Simulation summary

With DFT-r2SCAN, we obtain for v_{Pd}^{0} in Nb3PdTi4 (space group Pmmm) (supercell of 32 atoms) an electronic density of states near the Fermi level (within about 0.4 eV) of 1.428 states/eV per atom.

With DFT-PBEsol, we obtain for CrFe6Mn3Mo2 (space group Immm) a calculated bandgap energy of 0.00 eV.

With DFT-PBEsol, we obtain for the K2O7W2 (010) surface (space group P21/c) (6.9-Å-thick slab) a calculated bandgap energy of 2.24 eV.

Calculations on Ge_{C} in AlCTi2 MAX phase (site fraction 1/8) with r2SCAN+SOC yield an electronic density of states near the Fermi level (within about 0.4 eV) of 0.404 states/eV per atom.

Calculations on the Al3RhSc3Si2 (10-10) surface (space group P-62m) (11.4-Å-thick slab) with DFT-PBEsol yield an electronic density of states near the Fermi level (within about 0.2 eV) of 0.456 states/eV per atom.

With DFT-r2SCAN, we obtain for Sb_{Se} (next to 3 Ta) in a sheet of MoSe4Ta (site fraction 1/24) a lattice parameter a of 3.377 Å, a unit-cell edge length b of 11.80 Å, a height difference Δz between the highest and lowest atoms of 3.752 Å, a mean distance between the dopant and its 3 nearest neighbours of 2.898 Å and a relative change in area per atom of -0.158 %.

With DFT-HSE06, we obtain for the Bi3Pd2Sr2 (100) surface (space group C2/m) (15.9-Å-thick slab) a calculated bandgap energy of 0.00 eV.

Calculations on v_{Al}^{0} (site 1 of 2) in Al4Ga3N7 (space group C2/m) (supercell of 42 atoms) with r2SCAN+rVV10 (remark: doubtful: the moment doesn't fit the electron count, so bands are partly filled on this k-mesh) yield a net magnetic moment of the simulation cell (spin only) of 2.822 μ_B and a maximum site-projected spin moment of 0.254 μ_B.

Calculations on the Pt2Sc3Sn3 (10-10) surface (space group P-62m) (6.4-Å-thick slab) with HISS yield a vacuum work function of 3.96 eV.

Calculations on the AlAs3Ga4Sb2 (11-20) surface (space group R3m) (4.1-Å-thick slab) with PET-OMat-S (machine-learned potential) yield an E_surf of 0.39 J m-2.

With vdW-DF-C09, we obtain for the Br6K2Os (001) surface (space group C2/m) (17.8-Å-thick slab) (remark: doubtful: it includes the strain energy of another functional's geometry) an E_surf of 0.21 J m-2.

With DFT-r2SCAN, we obtain for Al2Ga2InP5 (space group Cm) a formation energy from the elements of -0.57 eV/atom.

With DFT-PBEsol, we obtain for AgAuIn2Ni (space group P3m1) an electronic density of states near the Fermi level (within about 0.4 eV) of 0.495 states/eV per atom.

Calculations on N_{O} (site 4 of 4) in BaO4Ru (space group P21/c) (site fraction 1/16) with DFT-PBEsol yield a substitution energy of 2.71 eV.

Calculations on the SnZr3 (001) surface (space group Cmcm) (7.7-Å-thick slab) with MGGAC yield a vacuum work function of 4.14 eV.

With DFT-PBEsol, we obtain for Ag4RhSc5 (space group P4/mmm) an electronic density of states near the Fermi level (within about 0.4 eV) of 0.891 states/eV per atom.

With r2SCAN+SOC, we obtain for the PbS2Sn (010) surface (space group C2/m) (8.2-Å-thick slab) (remark: doubtful: the cells may differ in a second way, such as a distortion that only some of them made, so their differences needn't come from the stated change) a valence band maximum below the vacuum level of 4.68 eV.

Calculations on Fe_{Cu} in AgCuLaY (space group P4mm) (site fraction 1/8) with DFT-r2SCAN yield a substitution energy of 1.44 eV.

Calculations on Sc_{Ba} (6-fold site) in Ba3O8P2 (space group R-3m) (16.7% Sc-doped) with PBE0-1/3 (remark: doubtful: the cells may differ in a second way, such as a distortion that only some of them made, so their differences needn't come from the stated change) yield a calculated maximum bandgap in the neighbourhood of the Fermi energy of 4.710 eV, a calculated energy of the lowest unoccupied state relative to the highest occupied state of 3.829 eV and a maximum site-projected spin moment of 0.706 μ_B.

Calculations on Au_{Pb} (site 4 of 4) in Pb7S5Se2 (space group C2/m) (site fraction 1/21) with DFT-PBEsol yield a substitution energy of 2.09 eV.

Calculations on the AgLa2Sc (110) surface (space group P4mm) (20.1-Å-thick slab) with DFT-r2SCAN yield an electronic density of states near the Fermi level (within about 0.2 eV) of 1.261 states/eV per atom.

With PET-MAD-S 1.6+D3(BJ) (machine-learned potential), we obtain for the BiIrTh (110) surface (space group F-43m) (4.8-Å-thick slab) an E_surf of 1.21 J m-2.

Calculations on the Li2O3Zr (010) surface (space group Cmmm) (9.5-Å-thick slab) with DFT-HSE06 yield an average distance from each atom to its closest neighbor of 2.011 Å, a vertical distance between the film's topmost and bottommost nuclei of 7.465 Å and a smallest interatomic separation of 1.902 Å.

Calculations on Te substituting for B in AlB2-type VB2 (space group P6/mmm) (6.25% Te) with DFT (LDA) yield an electronic density of states near the Fermi level (within about 0.4 eV) of 0.541 states/eV per atom.